First-principles data

| compound | system | functional | remark | result |
|---|---|---|---|---|
| amorphous In-Ga-Zn oxide (In:Ga:Zn = 2:1:3) | O atom (bonded to 4 Zn; 2.94 Å from the defect) at interstitial H (charge -1; as H on metal; nearest metals Zn at 1.7 Å, Zn at 1.9 Å, Zn at 2.5 Å, Zn at 2.8 Å and Zn at 3.1 Å) | HSE06 on r²SCAN geometries | such values missed their lab check; a learned potential made the glass; usually not the lowest form at this charge; includes a lasting rearrangement of the glass | ¹⁷O NMR quadrupolar coupling parameter C_Q -1.66 MHz |
| amorphous 1:1:2 indium-gallium-zinc oxide | O atom (bonded to 1 Ga and 3 Zn; 3.96 Å from the defect) at interstitial H (charge -1; as H on metal; nearest metals Zn at 1.6 Å, Zn at 1.9 Å, Ga at 2.5 Å, Zn at 2.6 Å and Ga at 3.0 Å) | HSE06 on r²SCAN geometries | such values missed their lab check; a learned potential made the glass; usually not the lowest form at this charge | ¹⁷O NMR quadrupolar coupling parameter C_Q 2.21 MHz |
| a-InZnO (In:Zn = 5:1) | O atom (bonded to 4 In at 2.12 to 2.38 Å) (the higher in coupling of 2 such), pristine, quenched model 7 | LAK on r²SCAN geometries | such values missed their lab check; a learned potential made the glass | ¹⁷O NMR quadrupolar coupling parameter C_Q -1.21 MHz |
| a-GaZnO (Ga:Zn = 1:2) | O atom (bonded to 1 Ga and 3 Zn; 2.95 Å from the defect) at an O vacancy holding one H (charge +1; as H on metal; the missing O was bonded to 1 Ga and 2 Zn; nearest metals Ga at 1.7 Å, Zn at 1.9 Å, Zn at 3.3 Å, Zn at 3.3 Å and Ga at 3.3 Å) | HSE06 on r²SCAN geometries | such values missed their lab check; a learned potential made the glass | ¹⁷O NMR quadrupolar coupling parameter C_Q 2.54 MHz |
| amorphous 1:4:1 indium-gallium-zinc oxide | O atom (bonded to 1 In, 1 Ga and 1 Zn at 1.84 to 2.07 Å), pristine, quenched model 6 | r²SCAN with semicore states | such values missed their lab check; a learned potential made the glass; the sign means little, as η is near 1 | ¹⁷O NMR quadrupolar coupling parameter C_Q 5.66 MHz |
| amorphous 1:1:4 indium-gallium-zinc oxide | O atom (bonded to 1 In, 2 Ga and 1 Zn; 2.83 Å from the defect) at an O vacancy holding one H (charge -1; as H on metal; the missing O was bonded to 1 In and 2 Zn; nearest metals Zn at 1.6 Å, Zn at 1.8 Å, In at 1.8 Å, In at 2.8 Å and Zn at 2.8 Å) | LAK on r²SCAN geometries | such values missed their lab check; a learned potential made the glass; metals trap two of the electrons, and in HSE06 such forms are almost never as stable as charge +1 | ¹⁷O NMR quadrupolar coupling parameter C_Q 3.34 MHz |
| amorphous In-Ga oxide (In:Ga = 2:1) | O atom (bonded to 3 In and 1 Ga; 2.47 Å from the defect) at an O vacancy holding one H (charge +1; as H on metal; the missing O was bonded to 2 In and 1 Ga; nearest metals Ga at 2.0 Å, In at 2.1 Å, In at 2.2 Å, In at 3.4 Å and In at 3.6 Å) | r2SCAN | such values missed their lab check; a learned potential made the glass; includes a lasting rearrangement of the glass | ¹⁷O NMR quadrupolar coupling parameter C_Q -1.91 MHz; asymmetry parameter of the nuclear quadrupole interaction 0.85 |
| amorphous 1:2:1 indium-gallium-zinc oxide | O atom (bonded to 1 In, 1 Ga and 2 Zn; 3.32 Å from the defect) at interstitial H (charge +1; as a hydroxyl; nearest metals Ga at 2.5 Å, Ga at 2.5 Å, Zn at 2.9 Å, In at 3.0 Å and In at 3.9 Å) | HSE06 on r²SCAN geometries | such values missed their lab check; a learned potential made the glass | ¹⁷O NMR quadrupolar coupling parameter C_Q 1.55 MHz |
| a-InGaO (In:Ga = 1:5) | O atom (bonded to 1 In and 2 Ga; 3.35 Å from the defect) at an O vacancy holding one H (charge -1; as H on metal; the missing O was bonded to 3 Ga; nearest metals Ga at 1.7 Å, Ga at 1.8 Å, Ga at 2.2 Å, In at 3.2 Å and Ga at 3.4 Å) | HSE06 on r²SCAN geometries | such values missed their lab check; a learned potential made the glass; metals trap two of the electrons, and in HSE06 such forms are almost never as stable as charge +1 | ¹⁷O NMR quadrupolar coupling parameter C_Q 6.22 MHz |
| a-InGaO (In:Ga = 3:1) | O atom (bonded to 3 In and 1 Ga at 2.07 to 2.21 Å), pristine, quenched model 7 | r²SCAN with semicore states | such values missed their lab check; a learned potential made the glass | ¹⁷O NMR quadrupolar coupling parameter C_Q 2.22 MHz |
| amorphous InGaZnO$_4$ generated with a cooling rate of 3 K/ps | O atom (bonded to 1 Ga and 3 Zn; 2.54 Å from the defect) at an O vacancy holding one H (charge +1; as H on metal; the missing O was bonded to 2 In and 2 Zn; nearest metals Zn at 1.9 Å, In at 2.0 Å, Zn at 2.3 Å, In at 2.4 Å and Ga at 3.4 Å) | r2SCAN | such values missed their lab check; a learned potential made the glass | ¹⁷O NMR quadrupolar coupling parameter C_Q -2.99 MHz; asymmetry parameter of the nuclear quadrupole interaction 0.78 |
| amorphous 5:1:3 indium-gallium-zinc oxide | O atom (bonded to 2 In and 1 Zn; 3.19 Å from the defect) at an O vacancy holding one H (charge +1; as H on metal; the missing O was bonded to 2 In and 2 Zn; nearest metals Zn at 1.8 Å, In at 2.2 Å, In at 2.2 Å, Zn at 2.9 Å and Zn at 3.5 Å) | HSE06 on r²SCAN geometries | such values missed their lab check; a learned potential made the glass | ¹⁷O NMR quadrupolar coupling parameter C_Q 5.45 MHz |
| amorphous In-Ga-Zn oxide (In:Ga:Zn = 4:1:1) | O atom (bonded to 4 In; 3.17 Å from the defect) at interstitial H (charge +1; as a hydroxyl; nearest metals In at 2.6 Å, In at 2.7 Å, In at 2.7 Å, In at 3.0 Å and In at 3.1 Å) | HSE06 on r²SCAN geometries | such values missed their lab check; a learned potential made the glass | ¹⁷O NMR quadrupolar coupling parameter C_Q 3.49 MHz |
| amorphous Ga-Zn oxide (Ga:Zn = 1:1) | O atom (bonded to 2 Ga and 1 Zn; 2.71 Å from the defect) at an O vacancy holding one H (charge +1; as H on metal; the missing O was bonded to 2 Ga and 1 Zn; nearest metals Ga at 1.5 Å, Ga at 2.1 Å, Zn at 2.3 Å, Ga at 3.3 Å and Ga at 3.4 Å) | r2SCAN | such values missed their lab check; a learned potential made the glass | ¹⁷O NMR quadrupolar coupling parameter C_Q 4.49 MHz; asymmetry parameter of the nuclear quadrupole interaction 0.18 |
| a-InGaO (In:Ga = 1:2) | O atom (bonded to 3 Ga; 3.21 Å from the defect) at an O vacancy (charge +2; the missing O was bonded to 2 In and 1 Ga; nearest metals Ga at 2.1 Å, In at 2.2 Å, In at 2.4 Å, Ga at 2.9 Å and Ga at 3.4 Å) | HSE06 on r²SCAN geometries | such values missed their lab check; a learned potential made the glass | ¹⁷O NMR quadrupolar coupling parameter C_Q 6.13 MHz |
| a-InZnO (In:Zn = 1:3) | O atom (bonded to 2 In and 2 Zn; to 2 In and 1 Zn without the defect; 3.36 Å from the defect) at interstitial H (charge +1; as a hydroxyl; nearest metals Zn at 2.4 Å, Zn at 2.4 Å, Zn at 2.5 Å, Zn at 2.5 Å and In at 3.0 Å) | r2SCAN | such values missed their lab check; a learned potential made the glass; includes a lasting rearrangement of the glass | ¹⁷O NMR quadrupolar coupling parameter C_Q -3.48 MHz; asymmetry parameter of the nuclear quadrupole interaction 0.81 |
| am-In$_2$O$_3$ | O atom (bonded to 4 In; 3.71 Å from the defect) at an O vacancy (charge +2; the missing O was bonded to 3 In; nearest metals In at 2.1 Å, In at 2.2 Å, In at 2.5 Å, In at 3.4 Å and In at 3.8 Å) | LAK on r²SCAN geometries | such values missed their lab check; a learned potential made the glass | ¹⁷O NMR quadrupolar coupling parameter C_Q 1.45 MHz |
| a-GaZnO (Ga:Zn = 2:1) | O atom (bonded to 3 Ga; 3.81 Å from the defect) at an O vacancy (charge +2; the missing O was bonded to 2 Ga and 1 Zn; nearest metals Zn at 2.6 Å, Zn at 3.0 Å, Ga at 3.1 Å, Ga at 3.2 Å and Ga at 3.6 Å) | HSE06 on r²SCAN geometries | such values missed their lab check; a learned potential made the glass | ¹⁷O NMR quadrupolar coupling parameter C_Q 5.57 MHz |
| a-GaZnO (Ga:Zn = 1:5) | O atom (bonded to 1 Ga and 3 Zn; 2.83 Å from the defect) at interstitial H (charge -1; as H on metal; nearest metals Zn at 1.6 Å, Zn at 1.7 Å, Ga at 3.3 Å, Zn at 3.4 Å and Zn at 3.5 Å) | LAK on r²SCAN geometries | such values missed their lab check; a learned potential made the glass; usually not the lowest form at this charge; includes a lasting rearrangement of the glass | ¹⁷O NMR quadrupolar coupling parameter C_Q -2.85 MHz |
| amorphous 2:1:1 indium-gallium-zinc oxide | O atom (bonded to 2 In, 1 Ga and 1 Zn; 3.30 Å from the defect) at two interstitial H from a split H2 (charge 0; as one H on metal and a hydroxyl; the metals nearest to either H are In at 1.7 Å, Zn at 2.5 Å, Ga at 2.6 Å, In at 2.6 Å and Ga at 3.0 Å) | r2SCAN | such values missed their lab check; a learned potential made the glass; the structure isn't a minimum in HSE06 | ¹⁷O NMR quadrupolar coupling parameter C_Q -0.96 MHz; asymmetry parameter of the nuclear quadrupole interaction 0.79 |
| a-InZnO (In:Zn = 1:1) | O atom (bonded to 3 In and 1 Zn; to 2 In and 2 Zn without the defect; 3.58 Å from the defect) at an O vacancy with one H 4.2 Å away (charge +1; as H on metal; the missing O was bonded to 3 In and 1 Zn; the metals nearest to the vacant site are In at 2.0 Å, In at 2.3 Å, In at 2.5 Å, Zn at 2.6 Å and Zn at 2.6 Å) | HSE06 on r²SCAN geometries | such values missed their lab check; a learned potential made the glass | ¹⁷O NMR quadrupolar coupling parameter C_Q -1.29 MHz |
| amorphous In-Ga-Zn oxide (In:Ga:Zn = 4:2:3) | O atom (bonded to 3 In; to 3 In and 1 Zn without the defect; 2.91 Å from the defect) at interstitial H (charge -1; as a hydroxyl; nearest metals Zn at 2.4 Å, In at 2.7 Å, In at 2.8 Å, In at 2.8 Å and Ga at 3.4 Å) | LAK on r²SCAN geometries | such values missed their lab check; a learned potential made the glass; it may ionize in a larger cell; metals trap two of the electrons, and in HSE06 such forms are almost never as stable as charge +1; includes a lasting rearrangement of the glass | ¹⁷O NMR quadrupolar coupling parameter C_Q 3.46 MHz |
| amorphous In-Ga-Zn oxide (In:Ga:Zn = 5:1:6) | O atom (bonded to 3 In and 1 Ga; 3.04 Å from the defect) at an O vacancy (charge +2; the missing O was bonded to 3 In; nearest metals In at 2.1 Å, In at 2.3 Å, In at 2.4 Å, In at 3.0 Å and In at 3.2 Å) | HSE06 on r²SCAN geometries | such values missed their lab check; a learned potential made the glass | ¹⁷O NMR quadrupolar coupling parameter C_Q -2.06 MHz |
| a-GaZnO (Ga:Zn = 5:1) | O atom (bonded to 3 Ga at 1.82 to 2.07 Å), pristine, quenched model 4 | LAK on r²SCAN geometries | such values missed their lab check; a learned potential made the glass | ¹⁷O NMR quadrupolar coupling parameter C_Q 5.46 MHz |